1. GaP model cluster Ga(OH)2(H2O)-PH2 at the third transition state of its gallium–phosphorus bond cleavage by HF in aqueous medium, 2 further explicit waters, etchant at 1 mol/L, a path on which the metal first binds the new group; at this point: Ga-P breaks: ωB97M-V/SMD//B3LYP-D4 Ga-P Wiberg bond order (bond to the leaving group) 0.23, intrinsic atomic orbital charge on the central Ga 1.34 e, intrinsic atomic orbital charge on the leaving P 0.13 e
2. the transition state in the aqueous cleavage of the Ga-P bond of Ga(OH)2(H2O)-PH2 (a cluster model of GaP) by OH⁻, no further explicit waters, etchant at 1 mol/L, hydrolysis; at this point: Ga-O forms, Ga-P breaks and H transfer: ωB97M-V/SMD//B3LYP-D4 Ga-P Wiberg bond order (bond to the leaving group) 0.28, intrinsic atomic orbital charge on the central Ga 1.26 e, intrinsic atomic orbital charge on the leaving P -0.62 e, Ga-O Wiberg bond order (forming bond) 0.34
3. intermediate in the aqueous cleavage of the Ga-P bond of Ga(OH)2(H2O)-PH2 (a cluster model of GaP) by water, 6 further explicit waters, in pure water, hydrolysis; at this point: with the bond whole and no new group other than water on the metal: ωB97M-V/SMD//B3LYP-D4 Ga-P Wiberg bond order (bond to the leaving group) 0.68, intrinsic atomic orbital charge on the central Ga 1.19 e, intrinsic atomic orbital charge on the leaving P 0.32 e